crystal & space group & method & computed E$_g$ [eV] \\
\hline
GdBrCl & R3m & HSE & 1.2 \\
NbGe$_3$ & #123 & r²SCAN & 0.0 \\